Simulation summary

## rhombohedral CrSbS2 in R-3m
r2SCAN results
nearest neighbours (Cr–S): 2.39 Å
nearest neighbours (Sb–S): 2.72 Å

## trigonal SrZr(PO4)2 in P-3m1
r2SCAN results
nearest neighbours (P–O): 1.50 Å
nearest neighbours (Zr–O): 2.07 Å
nearest neighbours (Sr–O): 2.73 Å